Calculated properties

PBEsol gives ScAgS2 in P3m1 an E_f of -1.3 eV atom⁻¹.

vdW-DF-cx predicts that CaAgAs in F-43m has an E_f of -0.6 eV atom⁻¹.

vdW-DF2 predicts that YRuAl in P-6m2 has an E_f of -0.6 eV atom⁻¹.

BEEF-vdW gives GePbCSn in P-4m2 an E_f of 0.8 eV atom⁻¹.

r²SCAN gives TiMoCAs in P63mc an E_f of -0.7 eV atom⁻¹.

PBEsol gives Cs2Sn2Cl5I in Amm2 an E_f of -1.4 eV atom⁻¹.

r²SCAN predicts that Sn2GePb5 in R3m has an E_f of 0.2 eV atom⁻¹.

SCAN gives TaTiRh4Al6 in I4/mmm (remark: doubtful: it includes the strain energy of another functional's geometry) an E_f of -1.0 eV atom⁻¹.